Within LAK on r²SCAN geometries, an O atom (bonded to 2 In and 1 Ga; 3.36 Å from the defect) at interstitial H (charge -1; as H on metal; nearest metals Zn at 1.5 Å, In at 2.0 Å, In at 3.3 Å, Zn at 3.6 Å and In at 3.7 Å) in amorphous 1:1:2 indium-gallium-zinc oxide (remark: such values missed their lab check; a learned potential made the glass; usually not the lowest form at this charge; includes a lasting rearrangement of the glass) is found to have a ¹⁷O quadrupole coupling constant (C_Q) of 4.21 MHz.
An O atom (bonded to 2 In, 1 Ga and 1 Zn; to 2 In and 1 Ga without the defect; 2.00 Å from the defect) at interstitial H (charge -1; as a hydroxyl; nearest metals Ga at 2.4 Å, In at 2.4 Å, Zn at 2.6 Å, In at 2.8 Å and In at 3.1 Å) in amorphous 10:1:1 indium-gallium-zinc oxide was studied in DFT-r2SCAN (remark: such values missed their lab check; a learned potential made the glass; metals trap two of the electrons, and in HSE06 such forms are almost never as stable as charge +1; includes a lasting rearrangement of the glass), where its ¹⁷O quadrupole coupling constant (C_Q) equals 2.92 MHz and its quadrupole asymmetry parameter η equals 0.71.
An O atom (bonded to 1 Ga and 3 Zn; 3.28 Å from the defect) at an O vacancy holding one H (charge +1; as H on metal; the missing O was bonded to 3 In and 1 Zn; nearest metals Zn at 1.8 Å, In at 2.1 Å, In at 2.5 Å, In at 2.6 Å and Zn at 3.6 Å) in amorphous 3:1:2 indium-gallium-zinc oxide was studied in DFT-r2SCAN (remark: such values missed their lab check; a learned potential made the glass), where its ¹⁷O quadrupole coupling constant (C_Q) equals -1.96 MHz and its quadrupole asymmetry parameter η equals 0.41.
An O atom (bonded to 1 In and 2 Ga at 1.87 to 2.20 Å) in amorphous In-Ga oxide (In:Ga = 1:1) (defect-free, quenched sample 4) was studied in HSE06 on r²SCAN geometries (remark: such values missed their lab check; a learned potential made the glass), where its ¹⁷O quadrupole coupling constant (C_Q) equals 3.77 MHz.
Within DFT-r2SCAN, an O atom (bonded to 1 In and 3 Zn; 3.99 Å from the defect) at an O vacancy holding one H (charge -1; as H on metal; the missing O was bonded to 3 In and 1 Zn; nearest metals In at 1.7 Å, Zn at 2.0 Å, Zn at 2.2 Å, Zn at 2.7 Å and Zn at 3.0 Å) in amorphous In-Zn oxide (In:Zn = 1:3) (remark: such values missed their lab check; a learned potential made the glass; it may ionize in a larger cell; metals trap two of the electrons, and in HSE06 such forms are almost never as stable as charge +1; the sign means little, as η is near 1) is found to have a ¹⁷O quadrupole coupling constant (C_Q) of -1.26 MHz and a quadrupole asymmetry parameter η of 0.98.
An O atom (bonded to 2 In and 1 Ga; 3.11 Å from the defect) at an O vacancy holding two H (charge +2; as one H on metal and a hydroxyl; the missing O was bonded to 2 In and 2 Ga; nearest metals Ga at 1.8 Å, Ga at 2.2 Å, In at 2.4 Å, In at 2.5 Å and Zn at 3.5 Å) in amorphous 4:2:3 indium-gallium-zinc oxide was studied in LAK on r²SCAN geometries (remark: such values missed their lab check; a learned potential made the glass; the sign means little, as η is near 1), where its ¹⁷O quadrupole coupling constant (C_Q) equals -2.26 MHz.
Within DFT-r2SCAN, an O atom (bonded to 3 Zn; 1.40 Å from the defect) at interstitial H (charge -1; as a hydroxyl; nearest metals Zn at 2.4 Å, Zn at 2.5 Å, In at 2.6 Å, In at 2.6 Å and In at 2.7 Å) in amorphous 2:1:3 indium-gallium-zinc oxide (remark: such values missed their lab check; a learned potential made the glass; metals trap two of the electrons, and in HSE06 such forms are almost never as stable as charge +1; includes a lasting rearrangement of the glass) is found to have a ¹⁷O quadrupole coupling constant (C_Q) of 3.17 MHz and a quadrupole asymmetry parameter η of 0.63.
An O atom (bonded to 1 In, 1 Ga and 1 Zn; 2.54 Å from the defect) at an O vacancy holding two H (charge +2; as one H on metal and a hydroxyl; the missing O was bonded to 2 In, 1 Ga and 1 Zn; nearest metals Ga at 1.7 Å, In at 2.2 Å, Zn at 2.6 Å, In at 2.7 Å and Ga at 3.7 Å) in amorphous 1:3:2 indium-gallium-zinc oxide was studied in HSE06 on r²SCAN geometries (remark: such values missed their lab check; a learned potential made the glass), where its ¹⁷O quadrupole coupling constant (C_Q) equals 5.21 MHz.
Within DFT-r2SCAN, an O atom (bonded to 2 In and 2 Zn; 3.20 Å from the defect) at interstitial H (charge +1; as a hydroxyl; nearest metals Ga at 2.4 Å, In at 2.6 Å, In at 2.8 Å, Zn at 2.9 Å and Ga at 3.1 Å) in amorphous InGaZnO4 (cooled at 270 K/ps) (remark: such values missed their lab check; a learned potential made the glass) is found to have a ¹⁷O quadrupole coupling constant (C_Q) of -2.34 MHz and a quadrupole asymmetry parameter η of 0.62.
An O atom (bonded to 2 In and 1 Ga; 3.37 Å from the defect) at an O vacancy holding one H (charge -1; as H on metal; the missing O was bonded to 1 In and 2 Ga; nearest metals Ga at 1.7 Å, Ga at 1.9 Å, In at 2.0 Å, In at 3.2 Å and Ga at 3.2 Å) in amorphous In-Ga oxide (In:Ga = 3:1) was studied in DFT-r2SCAN (remark: such values missed their lab check; a learned potential made the glass; it may ionize in a larger cell; metals trap two of the electrons, and in HSE06 such forms are almost never as stable as charge +1), where its ¹⁷O quadrupole coupling constant (C_Q) equals 3.75 MHz and its quadrupole asymmetry parameter η equals 0.43.
Within DFT-r2SCAN, an O atom (bonded to 2 In and 2 Zn at 1.99 to 2.19 Å) in amorphous 3:1:1 indium-gallium-zinc oxide (no defects, quench #4) (remark: such values missed their lab check; a learned potential made the glass) is found to have a ¹⁷O quadrupole coupling constant (C_Q) of 2.12 MHz and a quadrupole asymmetry parameter η of 0.68.
Within LAK on r²SCAN geometries, an O atom (bonded to 1 In, 1 Ga and 1 Zn; to 1 In, 1 Ga and 2 Zn without the defect; 2.49 Å from the defect) at interstitial H (charge +1; as a hydroxyl; nearest metals Ga at 2.4 Å, Zn at 2.5 Å, Zn at 2.6 Å, Zn at 3.1 Å and Ga at 3.2 Å) in amorphous In-Ga-Zn oxide (In:Ga:Zn = 5:1:3) (remark: such values missed their lab check; a learned potential made the glass; includes a lasting rearrangement of the glass) is found to have a ¹⁷O quadrupole coupling constant (C_Q) of -4.71 MHz.
Within DFT-r2SCAN, an O atom (bonded to 1 In and 3 Zn; 3.32 Å from the defect) at interstitial H (charge -1; as a hydroxyl; nearest metals Zn at 2.2 Å, Zn at 2.7 Å, In at 2.7 Å, Zn at 2.7 Å and Zn at 2.8 Å) in amorphous 1:1:4 indium-gallium-zinc oxide (remark: such values missed their lab check; a learned potential made the glass; it may ionize in a larger cell; metals trap two of the electrons, and in HSE06 such forms are almost never as stable as charge +1) is found to have a ¹⁷O quadrupole coupling constant (C_Q) of 2.93 MHz and a quadrupole asymmetry parameter η of 0.51.
Within DFT-r2SCAN, an O atom (bonded to 3 In at 2.09 to 2.13 Å) in non-crystalline In₂O₃ (no defects, quench #2) (remark: such values missed their lab check; a learned potential made the glass) is found to have a ¹⁷O quadrupole coupling constant (C_Q) of 4.63 MHz and a quadrupole asymmetry parameter η of 0.45.
Within DFT-r2SCAN, an O atom (bonded to 1 In and 3 Ga; 3.70 Å from the defect) at an O vacancy holding one H (charge +1; as H on metal; the missing O was bonded to 1 In and 2 Ga; nearest metals Ga at 1.9 Å, Ga at 2.0 Å, In at 2.3 Å, In at 3.3 Å and Ga at 3.5 Å) in a-In-Ga-O (cation ratio In:Ga = 1:2) (remark: such values missed their lab check; a learned potential made the glass) is found to have a ¹⁷O quadrupole coupling constant (C_Q) of 4.34 MHz and a quadrupole asymmetry parameter η of 0.53.
Within LAK on r²SCAN geometries, an O atom (bonded to 3 In; 3.39 Å from the defect) at interstitial H (charge +1; as a hydroxyl; nearest metals Ga at 2.3 Å, In at 2.4 Å, Ga at 2.5 Å, Ga at 2.8 Å and In at 3.0 Å) in amorphous 2:1:1 indium-gallium-zinc oxide (remark: such values missed their lab check; a learned potential made the glass) is found to have a ¹⁷O quadrupole coupling constant (C_Q) of 4.95 MHz.